{"formula": "Sn-doped 4H-SiC (P6₃mc, 1.0×10²¹ cm⁻³, 2.08% of Si sites substituted)", "case": "periodic array of neutral dopants, site beside 4 C (hexagonal), at the undoped r2SCAN lattice, site symmetry 3m, no spin-orbit coupling", "xc": "DFT-r2SCAN", "remark": "not checked against measurements; another form is close in energy, and other methods may prefer it", "conduction band velocity normalized to the undoped band's at the level one electron per dopant would reach (corrected for the dopant array's band folding)": 1, "unfolded CB spectral weight at EF assuming 1 e⁻ per dopant [%]": 98, "Sn character of the CB (at EF for 1 e⁻ per dopant) [%]": 1.3, "conduction-band character from the original atom on the dopant site before substitution, at the one-electron-per-dopant Fermi level [%]": 1.5}
{"formula": "β-Ga2O3:Ti (C2/m) with [Ti] = 3.2×10²¹ cm⁻³ (8.33% of the Ga sites)", "case": "periodic array of neutral dopants, site beside 6 O, at the undoped r2SCAN lattice, no spin-orbit coupling", "xc": "LAK on r2SCAN geometries", "remark": "not checked against measurements", "conduction band velocity normalized to the undoped band's at the level one electron per dopant would reach (corrected for the dopant array's band folding)": 0.87, "unfolded CB spectral weight at EF assuming 1 e⁻ per dopant [%]": 76, "Ti character of the CB (at EF for 1 e⁻ per dopant) [%]": 14, "conduction-band character from the original atom on the dopant site before substitution, at the one-electron-per-dopant Fermi level [%]": 4.0}
{"formula": "Si3Ge in the P-4m2 structure with 4.17% As occupancy of the Si sublattice (1.5×10²¹ cm⁻³)", "case": "ordered alloy, periodic array of neutral dopants, site beside 2 Si and 2 Ge, at the undoped r2SCAN lattice, site symmetry mm2, no spin-orbit coupling", "xc": "HSE06 on r2SCAN geometries", "remark": "not checked against measurements; another form is close in energy, and other methods may prefer it", "v_doped/v_undoped (band velocity at the Fermi surface, supercell folding corrected)": 0.98, "unfolded spectral weight at the Fermi level [%]": 91, "contribution of arsenic orbitals to the band on the Fermi surface (FS) [%]": 7.2, "contribution of the replaced host atom to the band at the Fermi surface before doping [%]": 3.0}
{"formula": "Fd-3m Ge_(1−x)B_x with x = 1.56% (6.8×10²⁰ substitutional B atoms per cm³)", "case": "periodic array of neutral dopants, at the undoped r2SCAN lattice, no spin-orbit coupling, conduction band edge taken at L", "xc": "LAK on r2SCAN geometries", "remark": "not checked against measurements", "v_doped/v_undoped (band velocity at the Fermi surface, supercell folding corrected)": 0.99, "unfolded spectral weight at the Fermi level [%]": 99, "contribution of boron orbitals to the band on the Fermi surface (FS) [%]": 1.2, "contribution of the replaced host atom to the band at the Fermi surface before doping [%]": 1.6}
{"formula": "In-substituted ZnO (P63mc, Zn-site dopant fraction 1.39%, dopant density 5.9×10²⁰ cm⁻³)", "case": "periodic array of neutral dopants, at the undoped r2SCAN lattice, no spin-orbit coupling", "xc": "LAK on r2SCAN geometries", "remark": "not checked against measurements", "v_doped/v_undoped (band velocity at the Fermi surface, supercell folding corrected)": 0.99, "unfolded spectral weight at the Fermi level [%]": 94, "contribution of indium orbitals to the band on the Fermi surface (FS) [%]": 5.2, "contribution of the replaced host atom to the band at the Fermi surface before doping [%]": 0.7}
{"formula": "3C-SiC:Te (F-43m, 0.926% of Si sites, [Te] = 4.5×10²⁰ cm⁻³)", "case": "periodic array of neutral dopants, at the undoped r2SCAN lattice, no spin-orbit coupling", "xc": "DFT-r2SCAN", "remark": "not checked against measurements", "v_doped/v_undoped (band velocity at the Fermi surface, supercell folding corrected)": 0.97, "unfolded spectral weight at the Fermi level [%]": 85, "contribution of tellurium orbitals to the band on the Fermi surface (FS) [%]": 9.3, "contribution of the replaced host atom to the band at the Fermi surface before doping [%]": 0.6}
{"formula": "Nb-substituted ZnO (P63mc, Zn-site dopant fraction 2.08%, dopant density 8.8×10²⁰ cm⁻³)", "case": "periodic array of neutral dopants, at the undoped r2SCAN lattice, site symmetry m, no spin-orbit coupling", "xc": "DFT-r2SCAN", "remark": "not checked against measurements; another form is close in energy, and other methods may prefer it", "v_doped/v_undoped (band velocity at the Fermi surface, supercell folding corrected)": 0.98, "unfolded spectral weight at the Fermi level [%]": 96, "contribution of niobium orbitals to the band on the Fermi surface (FS) [%]": 1.0, "contribution of the replaced host atom to the band at the Fermi surface before doping [%]": 0.9}
{"formula": "Mo-doped ZnO (P63mc, 2.78% of Zn sites substituted, 1.2×10²¹ cm⁻³)", "case": "periodic array of neutral dopants, at the undoped r2SCAN lattice, site symmetry 3m, no spin-orbit coupling", "xc": "DFT-r2SCAN", "remark": "not checked against measurements", "v_doped/v_undoped (band velocity at the Fermi surface, supercell folding corrected)": 0.94, "unfolded spectral weight at the Fermi level [%]": 92, "contribution of molybdenum orbitals to the band on the Fermi surface (FS) [%]": 3.6, "contribution of the replaced host atom to the band at the Fermi surface before doping [%]": 1.2}